| compound | case | functional | remark | ¹⁷O QCC (C_Q) [MHz] |
|---|---|---|---|---|
| low-density amorphous structure of InGaZnO4 at 5.53 grams per cubic centimetre | O atom (bonded to 3 In and 1 Zn at 2.06 to 2.23 Å), defect-free, quenched sample 4 | r²SCAN with semicore states | such values missed their lab check; a learned potential made the glass | 4.01 |